First-principles data

Formula; Symmetry; Case; Functional; Remark; Result
Ca5Sm2Rh(01-18) slab; No. 166; -; GGA-PBEsol; -; electron work function 3.1 eV
SrAg2SiSe4; No. 121; -; revTPSS; -; average volume per atom 25 Å3/atom
DySc2Ru2Ir; No. 123; -; r²SCAN; -; "ρ 10.37 g/cc; energy relative to the most stable decomposition products 40 meV atom⁻¹; Fermi-level density of states 0.44 per eV per atom"
ZrNb2; P-3m1; -; r2SCAN+rVV10; -; bulk modulus 140 GPa
ZnB2Se4; No. 82; -; r²SCAN; -; bulk modulus 71 GPa
HgGa4As4Te(10-2) slab; No. 1; -; r2SCAN+rVV10; -; surface energy per unit area 0.7 J/m²
LaS; P63/mmc; (20-21) surface; r²SCAN; -; surface energy per unit area 0.8 J/m²
BaTeF6; P212121; -; r2SCAN+rVV10; -; theoretical electronic band gap 5.1 eV
SrClF5; P-1; -; PBE0; -; static dielectric constant κ 6
Be2BN(11-23) slab; No. 166; -; r²SCAN; -; surface energy per unit area 1.4 J/m²
scandium monocarbide; No. 15; -; GGA-PBEsol; -; bulk modulus 145 GPa
GeSi15C16; P-42m; (110) surface; r²SCAN; -; surface energy per unit area 3.1 J/m²
Na9Sr(CN2)5(N3); No. 123; -; r²SCAN; -; "ρ 2.27 g/cc; energy relative to the most stable decomposition products 11 meV atom⁻¹; cohesive energy per atom 4.56 eV/atom"
ZnSnO2; No. 12; -; r²SCAN; -; total magnetic moment per atom 0.0 μ_B/atom
SrScRhO4; Pnma; -; r²SCAN; -; "ρ 5.92 g/cc; energy relative to the most stable decomposition products 34 meV atom⁻¹; cohesive energy per atom 5.84 eV/atom"
Ag2SiTe3; No. 9; -; r²SCAN; -; bulk modulus 42 GPa
PtIr2TeSe5; Pnma; -; r²SCAN; -; bulk modulus 70 GPa
Zr2Ni2InBi; No. 122; temperature: 300; derived from AMSET without the carriers' screening of phonons (r2SCAN's bands fitted to HSE06's, with spin-orbit coupling), and from the phonons' Boltzmann equation (r2SCAN+rVV10); -; peak n-type ZT at 900 K with the lattice thermal conductivity scaled from 300 K 1.30
tricopper silicide; No. 194; -; r²SCAN; -; total magnetic moment per atom 0.0 μ_B/atom
W3O6(BO3)2; No. 1; -; r2SCAN+U; -; ρ 6.12 g/cc
Zr4O5N2(101) slab; No. 108; -; r²SCAN; -; surface energy per unit area 1.6 J/m²
Ba6HgMn4O15; No. 155; temperature: 300; HSE; -; "Γ_4ph/Γ_total of heat-carrying modes (300 K, BTE, HSE06) 16.8 %; thermal-conductivity-weighted median phonon mean free path at 300 K from HSE06 BTE calculations 9.7 nm"
Ag2BeSiS4; No. 121; -; HSE; -; heat of formation -0.6 eV/atom
W7N; I4/mmm; -; r²SCAN; -; "ρ 18.48 g/cc; cohesive energy per atom 7.49 eV/atom; Fermi-level density of states 0.556 per eV per atom"
Sc3Zr4Tc16Zn; No. 156; spin-orbit: if heavy; r2SCAN with the coupling to phonons; -; linear specific heat coefficient γ_el (r2SCAN, incl. any SOC correction) 135.45 mJ/(mol K²)
Ag2PbO2; C2/c; temperature: 300; r²SCAN; -; phonon thermal conductivity along the c axis at 300 K from r2SCAN Boltzmann transport calculations 2.34 W/m-K
Sc3P2S; P-3m1; spin-orbit: if heavy; phonons alone in r2SCAN, at 300 K; -; "phonon-limited electrical resistivity at 300 K 14.94 uOhm cm; electronic mean free path ℓ at T = 300 K from r²SCAN, with any spin–orbit coupling correction included 14.5 nm"
Mg3Ta6O11(0001) slab; No. 164; -; r²SCAN; -; electron work function 3.3 eV
DyNi3Al9(11-26) slab; No. 155; no spin; r²SCAN; -; surface energy per unit area 1.8 J/m²
Cs2BaPbF6; P21/c; -; r²SCAN; -; "shear modulus 12 GPa; Young's modulus of elasticity 32 GPa"
Ag3VSe4; No. 215; -; r2SCAN+rVV10; -; average volume per atom 28 Å3/atom
CsRb3Hf4Ge3O16; P1; (001) surface; r²SCAN; may be polar; surface energy per unit area 0.9 J/m²